Calculated properties

- amorphous SiO₂ surface bearing 4.1 OH groups per nm², WF6 adsorbed, slab cell with a surface area of 1.45 nm²: r2SCAN+rVV10 (remark: one patch of a glass that a learned potential made; the slab has a lower form) shortest distance from the molecule's F to the surface's H 2.20 Å, net Bader charge of the adsorbed molecule -0.02 e
- amorphous Al₂O₃ surface bearing 7.2 OH groups per nm², WF6 adsorbed on a full inhibitor layer of bis(dimethylamino)dimethylsilane (bound by SiMe2(NMe2)2 + H* → SiC4H12N* + C2H7N; 1.8 per nm²), less one molecule per cell,, slab cell with a surface area of 1.11 nm²: r2SCAN+rVV10 (remark: one patch of a glass that a learned potential made; the slab has a lower form) shortest distance from the molecule's F to the surface's H 1.91 Å, shortest distance from the molecule's W to the surface's O 2.11 Å, height of the precursor's W above the undisturbed layer's top heavy atom -0.2 Å, net Bader charge of the adsorbed molecule -0.24 e
- amorphous Si3N4 with 4.3 NH2 and 4.3 NH per nm², MoF6 adsorbed on a full inhibitor layer of acetic acid (bound by AcOH + NH2* → C2H3O2* + NH3; 4.3 per nm²), 1.16 nm² cell: r2SCAN+rVV10 (remark: one patch of a glass that a learned potential made; the slab has a lower form) shortest distance from the molecule's F to the surface's H 2.30 Å, height of the precursor's Mo above the undisturbed layer's top heavy atom 0.3 Å, net Bader charge of the adsorbed molecule -0.32 e